Q: What does PET-OMAD-S (machine-learned potential) give for B4PNSb2 in R3m, rhombohedral?
A: The ΔE_f is 0.39 eV per atom.